compound & method & remark & E$_{m}$(Ti_i) along [001], interstitial or interstitialcy [eV] & E$_{m}$(Ti_i) along [1-30], interstitial or interstitialcy [eV] \\
\hline
titanium grain-boundary diffusion along the CSL Σ5 (310)[001] symmetric tilt boundary in face-centred cubic rhodium & r2SCAN & this method missed its lab check; may depend on the cell's width & 0.42 & 0.49 \\